Computed values

1. adsorbate-free Co (0001) facet, surface Co atom (bonded to 9 Co, and to 2 C of the adsorbate; 0.3 Å above the adsorbate-free surface's top heavy atom) beside intact adsorbed CoCp(CO)2, θ = 1.19 nm⁻²: RPBE ΔSCF on r2SCAN+rVV10 geometries (remark: its lab check passed, but had no case like this; about the mean of a spin-split line) Co 2p3/2 relative binding energy (substrate line set to zero) -0.13 eV